At the DD-RSH-CAM level, La4Y2O9 (C2/m) shows a calculated DD-RSH-CAM band gap of 6.18 eV.
At the HSE06 hybrid DFT level, Cs4Rb6K4Si4Te3F24 (R-3m) shows a calculated lowest direct bandgap of 3.17 eV and a calculated energy gap including spin-orbit interaction of 2.80 eV.
At the derived from HSE06, and from the study of doping limits (r2SCAN+rVV10, against HSE06's band edges) level, NaLiAl3SbTe4 (P1) shows a separation of the n-type and p-type Fermi-level pinning energies of 0.82 eV.
At the r2SCAN+rVV10 level, B3C2N5 (P3m1) shows an E_exf per unit area of 71.8 meV/Å² and an exfoliation energy without dispersion correction of 40.4 meV/Å².
According to r2SCAN meta-GGA, TaO (Pm-3m) has a surface energy of the most stable facet and termination of 0.69 J m⁻² and a work function Φ for the most stable facet and termination of 2.87 eV.
According to r2SCAN meta-GGA, Y2IrO6 (P42/mnm) has a mean atomic volume of 13.5 Å^3/atom.
According to r2SCAN+rVV10, Cs2ZnTe2 (Pccm) has a G of 5 GPa and an elastic modulus of 13 GPa.
According to r2SCAN+rVV10, Y2Si2O7 (C2) has a surface energy weighted by Wulff facet area fractions of 0.78 J m⁻², a largest {hkl} Wulff area fraction of 55 % and a formation energy of a 5 nm nanoparticle of -3.385 eV atom⁻¹.
At the r2SCAN+U level, Ca2MnMoO6 (P21/c) shows a D_calc of 4.56 g/cm^3 and a formation energy with respect to competing phases of -2 meV atom⁻¹.
At the r2SCAN meta-GGA level, CoNi3Pt2 (P2/c) shows a bulk elastic modulus of 213 GPa.
At the RPBE level, the (001) surface of Lu6Y6Ni2CuGa3Ge6 (P21/m) (remark: on (001), next to Cu, Lu and Y) shows a RPBE dissociative adsorption energy of N2 (adjacent fragments) of -1.73 eV.
According to r2SCAN+rVV10, Ac3Pb4 (Cmcm) has a G of 28 GPa and an elastic modulus of 71 GPa.